DFT results

Crystal & Case & Method & Remark & Result \\
\hline
gas-phase reaction SiF4(py) → SiF4 + pyridine & py: pyridine & a collision-limit estimate on ωB97M(2)//PBE0-D3(BJ) & not checked against measurements; at the collision or kT/h limit & log10(k∞,max/s⁻¹) at 200 °C 13.0 \\
gas-phase reaction Sr(allyl)2 → Sr(allyl) + allyl & - & a collision-limit estimate on ωB97M(2)//PBE0-D3(BJ) & not checked against measurements & log10(k∞,max/s⁻¹) at 200 °C -6.5; log10(k∞,max/s⁻¹) at 300 °C -2.1; log10(k∞,max/s⁻¹) at 400 °C 1.1 \\
gas-phase reaction Si(NMe2)(OiPr)3 → Si(NMe2)(OiPr)2 + OiPr & - & a collision-limit estimate on PBE0-D3(BJ) & not checked against measurements & log10(k∞,max/s⁻¹) at 200 °C -33.5; log10(k∞,max/s⁻¹) at 300 °C -24.0; log10(k∞,max/s⁻¹) at 400 °C -17.3 \\
gas-phase reaction WF5I → WF5 + I & - & a collision-limit estimate on ωB97M(2)//PBE0-D3(BJ) & not checked against measurements & log10(k∞,max/s⁻¹) at 200 °C -1.3; log10(k∞,max/s⁻¹) at 300 °C 1.9; log10(k∞,max/s⁻¹) at 400 °C 4.2 \\
gas-phase reaction CI2 → CI + I & - & a collision-limit estimate on CCSD(T)//PBE0-D3(BJ) & not checked against measurements & log10(k∞,max/s⁻¹) at 200 °C -5.8; log10(k∞,max/s⁻¹) at 300 °C -2.1; log10(k∞,max/s⁻¹) at 400 °C 0.6 \\
gas-phase reaction GaH2(NHtBu) → GaH2 + NHtBu & - & a collision-limit estimate on PBE0-D3(BJ) & not checked against measurements & log10(k∞,max/s⁻¹) at 200 °C -19.7; log10(k∞,max/s⁻¹) at 300 °C -12.9; log10(k∞,max/s⁻¹) at 400 °C -8.2 \\
gas-phase reaction AlCl2(Me-amd) → AlCl2 + Me-amd & Me-amd: N,N'-dimethylacetamidinato & a collision-limit estimate on ωB97M-V//PBE0-D3(BJ) & not checked against measurements & log10(k∞,max/s⁻¹) at 200 °C -37.8; log10(k∞,max/s⁻¹) at 300 °C -27.7; log10(k∞,max/s⁻¹) at 400 °C -20.6 \\
the gas-phase reaction [V(SH)4]2 → 2 V(SH)4 & - & a collision-limit estimate on ωB97M(2)//PBE0-D3(BJ) & not checked against measurements; a ground state's spin is unsure & log10(k∞,max/s⁻¹) at 200 °C 8.9; log10(k∞,max/s⁻¹) at 300 °C 10.9; log10(k∞,max/s⁻¹) at 400 °C 12.3 \\